Formula  Symmetry  System  Theory  Mean transverse strain [%]
Zn5In2S8  I-4m2  -0.8% uniaxial strain along [110]  HSE06  0.332